DFT results

According to MN15, F6NiSr2 (P-3m1) has a maximum spin magnetic moment on a single atom of 1.752 μB.
According to MS-B86bl, GaSi3Sr4 (Pmm2) ([001] axis strained uniaxially by -1%) has a density of states within about 0.2 eV of the Fermi energy of 0.275 states/eV per atom.
According to PBEsol, Ge6S3Se2Te (Cm) has a formation energy from the elements of -0.2 eV/atom.
According to HSE06, ordered Ge0.5Si0.5O2 (I41md) (+3% biaxial strain in (001), no Poisson relaxation) has a calculated minimum direct band gap of 4.647 eV.
At the r2SCAN level, ZrNiSi (P63mc) shows a formation energy from the elements of -0.9 eV/atom.
At the optB88-vdW level, C6H4BrNO3 (P21/c) (at 3 GPa) (remark: doubtful) shows a hole effective mass (harmonic mean over directions) of 1.098 m_0.
According to PBEsol, Cs3NaSe4 (Immm) has a formation energy from the elements of -0.9 eV/atom.
At the rev-vdW-DF2 level, RuO4 (C2/c) (-1% biaxial strain in the (100) plane) shows a cell volume per atom of 15 A^3/atom.
At the r2SCAN level, MnPd9Ta2 (I4/mmm) ([100] axis strained uniaxially by +1.2%) (remark: not the ground state) shows a density of states within about 0.4 eV of the Fermi energy of 0.496 states/eV per atom, a spin polarization around the Fermi energy of 6.98 %, a maximum spin magnetic moment on a single atom of 4.430 μB, an E(ε) − E(0) of 1.638 meV/atom and a uniaxial stress (tension positive) of 2.803 GPa.
At the PBEsol level, AgBi2HgSr2 (P3m1) ((0001) in-plane biaxial strain of -0.75%) shows a density of states within about 0.4 eV of the Fermi energy of 0.292 states/eV per atom, an E(ε) − E(0) of 0.699 meV/atom and a ⟨σ_∥⟩ (tension positive) of -0.605 GPa.
At the PET-MAD-S 1.6 (machine-learned potential) level, ordered Sc3Sb2Se0.5S0.5 (C2) shows a VRH shear modulus G of 46.47 GPa, a Hill-averaged Young's modulus of 114.2 GPa, a polycrystalline Poisson's ratio ν (Hill average) of 0.228, an aggregate compressional wave velocity V_P of 5.067 km/s, a speed of sound (shear waves, polycrystal) of 3.007 km/s and a Debye temperature from elastic constants of 346.8 K.
At the MACE-MPA-0 (machine-learned potential) level, Al5MnOs6 (Cmmm) shows a cell volume per atom of 14 A^3/atom.
According to vdW-DF2, NbO4Tl (P2/c) has an electron effective mass m* of 0.89 m_0.
At the r2SCAN level, ordered Mg0.8Zn0.2S (R3m) ([11-20] axis strained uniaxially by -0.75%) shows a hole effective mass (harmonic mean over directions) of 0.674 m_0, an E(ε) − E(0) of 0.264 meV/atom and a uniaxial stress (tension positive) of -0.497 GPa.
At the HSE06 level, Pb3S2Se2Sn (Pmm2) (+1.5% strain along [100], no Poisson relaxation) shows a calculated minimum direct band gap of 0.441 eV.
According to LDA, C3Hf4O (R-3m) has a density of states within about 0.2 eV of the Fermi energy of 0.284 states/eV per atom.
At the OFR2 level, MnFe5Ga4 (P4/mmm) (+3.38% shear strain between [100] and [001]) shows a density of states within about 0.2 eV of the Fermi energy of 1.074 states/eV per atom, a spin polarization around the Fermi energy of -32.70 % and a maximum spin magnetic moment on a single atom of 2.347 μB.
According to r2SCAN, ordered AlP0.2As0.6Sb0.2 (Imm2) (in the Ga5PAs3Sb lattice) has a VRH shear modulus G of 43.07 GPa, a Hill-averaged Young's modulus of 108.8 GPa, a polycrystalline Poisson's ratio ν (Hill average) of 0.263, an aggregate compressional wave velocity V_P of 6.066 km/s and a speed of sound (shear waves, polycrystal) of 3.439 km/s.
According to PBEsol, AuH2LiS2 (Pm) (under 9 GPa) has a calculated minimum direct band gap of 0.967 eV.
At the PBEsol level, As7Ga6In (R3m) ((0001) in-plane biaxial strain of -2.4%) shows an E(ε) − E(0) of 13.64 meV/atom and a ⟨σ_∥⟩ (tension positive) of -3.920 GPa.
At the r2SCAN level, Bi2KNbO6 (C2/m) shows a cell volume per atom of 16 A^3/atom.
According to PBEsol+DMFT, BaMn2NP (Cmcm) (remark: not the ground state) has a largest lasting magnetic moment of any d shell in the paramagnetic regime of 2.326 μB and a maximum short-time (τ = 0) d-shell moment of 2.907 μB.
At the LDA level, SnSe (F-43m) (remark: doubtful: it includes the strain energy of another functional's geometry) shows a total energy with respect to the Cmcm structure of 353.9 meV/atom.
At the MACE-MPA-0 (machine-learned potential) level, AgCsRbSb (P21/m) shows a VRH shear modulus G of 6.65 GPa, a Hill-averaged Young's modulus of 17.36 GPa, a polycrystalline Poisson's ratio ν (Hill average) of 0.304, an aggregate compressional wave velocity V_P of 2.280 km/s, a speed of sound (shear waves, polycrystal) of 1.209 km/s and a Debye temperature from elastic constants of 116.8 K.
At the HSE06 level, Y4SnSbS2 (P2/m) shows a cell volume per atom of 25 A^3/atom.
At the PET-OMAD-S (machine-learned potential) level, AgZnGaS3 (Cm) (+2% biaxial strain in the (001) plane) shows an E(ε) − E(0) of 4.499 meV/atom and a ⟨σ_∥⟩ (tension positive) of 1.741 GPa.
At the DSH level, WMoAs2Br2 (P3m1) shows a calculated minimum direct band gap of 1.360 eV.
According to HSE12s, Ga3AlPAs3 (P3m1) has a calculated VBM–CBM gap of 1.7 eV.
At the r2SCAN level, MnCu4In3 (P3m1) (on the lattice of AgCu4In3) shows a magnetization M of 0.5 μ_B/atom.
According to r2SCAN, LuNiPb (P63mc) (at 4 GPa) has a change in cell volume of -4.178 %.
At the r2SCAN level, MoNi4 (R-3m) shows a speed of sound (shear waves, polycrystal) of 2.785 km/s and a Debye temperature from elastic constants of 410.0 K.
According to HSE06, AgLa2Si (Fm-3m) has a cell volume per atom of 27 A^3/atom.